With WC, we obtain for Pd substituting for Pt (site 1 of 2) in Pt4Cu3 (space group R3) (1 in 16) (remark: doubtful: it includes the strain energy of another functional's geometry) a substitutional energy of 0.04 eV.